Simulation summary

When C7H6N4Te in P-1 is calculated with rVV10 (remark: doubtful: the cell isn't fully relaxed), the cell volume per atom is 11.2 Å^3/atom. We ran DFT-PBEsol on Fe2RuAl3 in P4/mmm, #123 (remark: doubtful: it relaxed to a cell whose proportions differ from the given one's by over 8%) and found that its cell volume per atom is 12.1 Å^3/atom.